| Formula | Case | Theory | Remark | Relative phase energy E − E(rutile) [meV per formula unit] |
|---|---|---|---|---|
| Ti-site-substituted TiO2 of α-PbO2 type containing 5 Sn per 8-formula-unit cell | single quasirandom configuration, fully relaxed at zero pressure | r²SCAN+rVV10 | this method missed its lab check; these methods wrongly put other TiO2 phases below rutile; the α-PbO2-type cell's phonons weren't tested | -6.8 |
| Ti-site-substituted TiO2 of α-PbO2 type containing 2 Zr per 8-formula-unit cell | single quasirandom configuration, fully relaxed at zero pressure | HSE06 on r²SCAN+rVV10 geometries | the same calculation in r2SCAN+rVV10 missed its lab check; these methods wrongly put other TiO2 phases below rutile; the α-PbO2-type cell's phonons weren't tested | -39.0 |
| 8-formula-unit anatase TiO2 cell containing 1 La_Ti and 1 Cl_O | most stable configuration found, fully relaxed cell | LDA | the same calculation in r2SCAN+rVV10 missed its lab check; the anatase cell is partly reconstructed; these methods wrongly put other TiO2 phases below rutile | 70.3 |
| oxygen-deficient brookite TiO2 with 1 O vacancy and 1 Ti-site Pb per 16 f.u. | most stable configuration found, fully relaxed cell | r²SCAN+rVV10 | this method missed its lab check; the rutile cell is partly reconstructed; the rutile cell can't hold a distortion that may lower it; the brookite cell is partly reconstructed; these methods wrongly put other TiO2 phases below rutile; the brookite cell's phonons weren't tested | -45.3 |
| anatase TiO2 with 1 Zn for Ti and 2 Sb for Ti in 8 formula units | lowest arrangement found, stress-free | r²SCAN+rVV10 | this method missed its lab check; these methods wrongly put other TiO2 phases below rutile | 109.7 |
| Ti-site-substituted TiO2 of α-PbO2 type containing 5 Ge per 8-formula-unit cell | single quasirandom configuration, fully relaxed at zero pressure | HSE06 on r²SCAN+rVV10 geometries | the same calculation in r2SCAN+rVV10 missed its lab check; these methods wrongly put other TiO2 phases below rutile; the α-PbO2-type cell's phonons weren't tested | 36.6 |
| TiO2:La,F (α-PbO2 structure, 2 La_Ti and 2 F_O per cell of 8 f.u.) | most stable configuration found, fully relaxed cell | PBEsol | the same calculation in r2SCAN+rVV10 missed its lab check; the rutile cell is partly reconstructed; the α-PbO2-type cell is partly reconstructed; these methods wrongly put other TiO2 phases below rutile; the α-PbO2-type cell's phonons weren't tested | -170.4 |
| 8-formula-unit anatase TiO2 cell containing 1 Be_Ti and 2 F_O | most stable configuration found, fully relaxed cell | PBEsol | the same calculation in r2SCAN+rVV10 missed its lab check; these methods wrongly put other TiO2 phases below rutile | -15.7 |
| oxygen-deficient brookite TiO2 with 1 O vacancy and 2 Ti-site Ga per 8 f.u. | most stable configuration found, fully relaxed cell | r²SCAN+rVV10 | this method missed its lab check; these methods wrongly put other TiO2 phases below rutile; the brookite cell's phonons weren't tested | -12.3 |
| Ti-site-substituted TiO2 of α-PbO2 type containing 1 Sn per 16-formula-unit cell | fully relaxed | PBEsol | the same calculation in r2SCAN+rVV10 missed its lab check; these methods wrongly put other TiO2 phases below rutile; the α-PbO2-type cell's phonons weren't tested | -25.8 |
| 8-formula-unit anatase TiO2 cell containing 1 Sc_Ti and 1 F_O | most stable configuration found, fully relaxed cell | HSE06 on r²SCAN+rVV10 geometries | the same calculation in r2SCAN+rVV10 missed its lab check; these methods wrongly put other TiO2 phases below rutile | -68.3 |
| anatase cell of 8 TiO2 units with 2 of its titanium atoms replaced by germanium | single quasirandom configuration, fully relaxed at zero pressure | LDA | the same calculation in r2SCAN+rVV10 missed its lab check; these methods wrongly put other TiO2 phases below rutile | 3.8 |
| TiO2 in the α-PbO2 structure with 2 Ti replaced by Nd and 1 oxygen vacancy in a cell of 12 formula units | most stable configuration found, fully relaxed cell | r²SCAN+rVV10 | this method missed its lab check; the rutile cell is partly reconstructed; the rutile cell can't hold a distortion that may lower it; the α-PbO2-type cell is partly reconstructed; these methods wrongly put other TiO2 phases below rutile; the α-PbO2-type cell's phonons weren't tested | -95.9 |
| TiO2 in the α-PbO2 structure with 2 Ti replaced by La and 1 oxygen vacancy in a cell of 16 formula units | most stable configuration found, fully relaxed cell | HSE06 on r²SCAN+rVV10 geometries | the same calculation in r2SCAN+rVV10 missed its lab check; the rutile cell is partly reconstructed; the rutile cell can't hold a distortion that may lower it; the α-PbO2-type cell is partly reconstructed; these methods wrongly put other TiO2 phases below rutile; the α-PbO2-type cell's phonons weren't tested | -101.8 |
| 8-formula-unit anatase TiO2 cell containing 1 Pb_Ti and 2 F_O | most stable configuration found, fully relaxed cell | HSE06 on r²SCAN+rVV10 geometries | the same calculation in r2SCAN+rVV10 missed its lab check; these methods wrongly put other TiO2 phases below rutile | -167.3 |
| anatase TiO2 with 1 Al for Ti and 1 interstitial H in 8 formula units | lowest arrangement found, stress-free | LDA | the same calculation in r2SCAN+rVV10 missed its lab check; these methods wrongly put other TiO2 phases below rutile | -3.0 |
| (Al, V) co-doped TiO2 in the α-PbO2 structure (1 Al and 1 V on Ti sites per 16 f.u.) | most stable configuration found, fully relaxed cell | PBEsol | the same calculation in r2SCAN+rVV10 missed its lab check; these methods wrongly put other TiO2 phases below rutile; the α-PbO2-type cell's phonons weren't tested | -21.9 |
| TiO2 in the α-PbO2 structure with 2 Ti replaced by La and 1 oxygen vacancy in a cell of 8 formula units | most stable configuration found, fully relaxed cell | r²SCAN+rVV10 | this method missed its lab check; the rutile cell is probably only metastable; the rutile cell is partly reconstructed; the α-PbO2-type cell is probably only metastable; the α-PbO2-type cell is partly reconstructed; these methods wrongly put other TiO2 phases below rutile; the α-PbO2-type cell's phonons weren't tested | -181.5 |
| TiO2:Ta,N (α-PbO2 structure, 1 Ta_Ti and 1 N_O per cell of 16 f.u.) | most stable configuration found, fully relaxed cell | HSE06 on r²SCAN+rVV10 geometries | the same calculation in r2SCAN+rVV10 missed its lab check; these methods wrongly put other TiO2 phases below rutile; the α-PbO2-type cell's phonons weren't tested | -8.3 |
| anatase TiO2 with 2 Sc for Ti and 2 Ta for Ti in 8 formula units | lowest arrangement found, stress-free | r²SCAN+rVV10 | this method missed its lab check; these methods wrongly put other TiO2 phases below rutile | 9.9 |
| α-PbO2-type TiO2 with 2 B for Ti and 1 O vacancy in 8 formula units | lowest arrangement found, stress-free | HSE06 on r²SCAN+rVV10 geometries | the same calculation in r2SCAN+rVV10 missed its lab check; the rutile cell is probably only metastable; the α-PbO2-type cell is probably only metastable; the α-PbO2-type cell is partly reconstructed; these methods wrongly put other TiO2 phases below rutile; the α-PbO2-type cell's phonons weren't tested | -39.7 |
| α-PbO2-type TiO2 with 2 Er for Ti and 1 O vacancy in 8 formula units | lowest arrangement found, stress-free | HSE06 on r²SCAN+rVV10 geometries | the same calculation in r2SCAN+rVV10 missed its lab check; the α-PbO2-type cell is probably only metastable; the α-PbO2-type cell is partly reconstructed; these methods wrongly put other TiO2 phases below rutile; the α-PbO2-type cell's phonons weren't tested | -44.3 |
| oxygen-deficient brookite TiO2 with 1 O vacancy and 2 Ti-site Al per 16 f.u. | single quasirandom configuration, fully relaxed at zero pressure | r²SCAN+rVV10 | this method missed its lab check; these methods wrongly put other TiO2 phases below rutile; the brookite cell's phonons weren't tested | -7.0 |
| anatase cell of 8 TiO2 units with 1 of its oxygen atoms replaced by sulfur | fully relaxed | r²SCAN+rVV10 | this method missed its lab check; these methods wrongly put other TiO2 phases below rutile | -2.3 |
| 8-formula-unit anatase TiO2 cell containing 2 Al_Ti and 2 Cl_O | most stable configuration found, fully relaxed cell | LDA | the same calculation in r2SCAN+rVV10 missed its lab check; these methods wrongly put other TiO2 phases below rutile | 22.1 |
| α-PbO2-type TiO2 supercell of 8 formula units with 4 Ti replaced by Ga and another 4 by Sb | most stable configuration found, fully relaxed cell | PBEsol | the same calculation in r2SCAN+rVV10 missed its lab check; these methods wrongly put other TiO2 phases below rutile; the α-PbO2-type cell's phonons weren't tested | 38.9 |
| TiO2:Zn,F (α-PbO2 structure, 1 Zn_Ti and 2 F_O per cell of 8 f.u.) | most stable configuration found, fully relaxed cell | LDA | the same calculation in r2SCAN+rVV10 missed its lab check; these methods wrongly put other TiO2 phases below rutile; the α-PbO2-type cell's phonons weren't tested | 4.0 |
| α-PbO2-type TiO2 with 1 Dy for Ti and 1 F for O in 8 formula units | lowest arrangement found, stress-free | LDA | the same calculation in r2SCAN+rVV10 missed its lab check; the α-PbO2-type cell is partly reconstructed; these methods wrongly put other TiO2 phases below rutile; the α-PbO2-type cell's phonons weren't tested | -53.0 |
| TiO2:In,F (α-PbO2 structure, 1 In_Ti and 1 F_O per cell of 8 f.u.) | most stable configuration found, fully relaxed cell | PBEsol | the same calculation in r2SCAN+rVV10 missed its lab check; these methods wrongly put other TiO2 phases below rutile; the α-PbO2-type cell's phonons weren't tested | -12.9 |
| TiO2 (anatase, 8 f.u.) with Ti partially replaced by 2 In and 2 Sb | most stable configuration found, fully relaxed cell | LDA | the same calculation in r2SCAN+rVV10 missed its lab check; these methods wrongly put other TiO2 phases below rutile | 102.2 |